Calculated properties

| Crystal | Symmetry | Theory | Result |
|---|---|---|---|
| ScHf₂Po₃Te₃ | P-31m | r2SCAN+rVV10 | net spin moment 0.00 Bohr magnetons per atom |
| ZIF (M = Mg, 2-position = F, 4,5-positions = H) | - | The DFT code (rVV10) | mass density 0.747 g/cm³; maximum diameter of a sphere that can be included 12.0 Å |